Computed values

Compound & Space group & Theory & Total magnetic moment per atom [μB/atom] \\
\hline
Cr₄FeF₁₂ & Immm & r²SCAN+U & 0.00 \\
Rh₃Mn & Cmmm & r2SCAN & 0.00 \\
Au₂V₃ & I4/mmm & r2SCAN & 0.00 \\
Sr4AgF10 & R-3m & r2SCAN & 0.07 \\
Ta₂ScYGe₂ & P4mm & r2SCAN & 0.21 \\
Al₉MnCa & P6₃/mmc & r2SCAN & 0.00 \\
GaMg₃Y₄ & P4/mmm & r2SCAN & 0.10 \\
Al₃Fe₄V₂ & P3̄m1 & r2SCAN & 0.00 \\
FeCoZn2 & P4mm & r2SCAN & 0.00 \\
Pd₃AgO₆ & Cmmm & r2SCAN & 0.08 \\
ZrSc₂Cs₃Te₆ & C2/m & r²SCAN+rVV10 & 0.03 \\
AgEuCeTe₃ & Cmcm & r²SCAN+rVV10 & 1.33 \\
C30H22Cl2CuN2O12 & P-1 & r²SCAN+rVV10 & 0.01 \\
Cu₂Tl₂CsF₇ & Immm & r2SCAN & 0.00 \\
La3Zn8 & Immm & r2SCAN & 0.14 \\
BiAg₅Cl₁₂ & P1̄ & r²SCAN+rVV10 & 0.00 \\